Simulation summary

| formula | space group | case | functional | remark | result |
|---|---|---|---|---|---|
| Ba₂EuReO₆ | Fm-3m | (110) facet, 11.9 Å film | HSE | not the ground state | ionization potential 3.45 eV |
| Mo₃S₂SeTe₃ | Cm | 2D form, 1 layer | rVV10 | - | energy of formation -0.39 eV per atom |
| CsHgBiF₆ | P312 | neutral native F interstitial (Fᵢ), 27-atom cell, from the pure elements | LDA | doubtful: it includes the strain energy of another functional's geometry | defect formation energy -0.86 eV |
| V6Mo2Mn | C2/m | (001) surface, 12.6 Å film | r²SCAN | - | surface energy 3.22 J/m² |
| ordered In₀.₇₅Ga₀.₂₅Te₀.₂₅Se₀.₇₅ | R3m | - | HSEsol | - | calculated widest gap near the Fermi level 0.709 eV; calculated gap between filled and empty levels 0.709 eV |
| Au₃GeSb | P-1 | (010) facet, 6.2 Å film | GGA-PBEsol | - | surface energy 0.49 J/m² |
| VW4Si3 | I4/mcm | (100) surface, 9.6 Å film | MS-PBEl | - | density of states within about 0.2 eV of the Fermi level 0.686 states/eV per atom |
| SrSn2Te3 | Pmc21 | - | r²SCAN | - | volume 34.4 Å³ per atom |
| GdVO4 | I41/amd | Lu substituting for Gd, 1 in 6 | r²SCANh | - | calculated widest gap near the Fermi level 4.221 eV; calculated gap between filled and empty levels 4.221 eV; net spin moment of the cell 35 μB; largest spin moment on one atom 6.949 μB |
| TlCdInBr₆ | - | slab model of the (11-20) surface, about 10 Å thick, with Cl for the outermost Br | LDA | - | ionization potential 7.17 eV |
| Al5As4Sb | Cm | - | r²SCAN | - | lattice constant a 13.54 Å; lattice constant b 4.084 Å; lattice constant c 10.01 Å |
| ordered Sn₀.₁₂₅Ge₀.₈₇₅Se | Pm | neutral Se vacancy (VSe) (site 8 of 8), 32-atom cell | rev-vdW-DF2 | - | calculated widest gap near the Fermi level 0.324 eV; calculated gap between filled and empty levels 0.324 eV |